Simulation summary

crystal & case & functional & O–H bond length [Å] & O–Si bond length [Å] & O(surface)-Hf(adsorbate) bond distance [Å] \\
\hline
(101) surface of α-cristobalite SiO$_2$ with a single-silanol density of 4.9 nm⁻² & surface O atom (bonded to H and Si, and to Hf of the adsorbate; 0.1 Å above the adsorbate-free surface's top heavy atom; one of 2 alike) beside intact adsorbed HfF4, adsorption density 0.61 nm⁻² & r2SCAN+rVV10 & 0.97 & 1.66 & 2.37 \\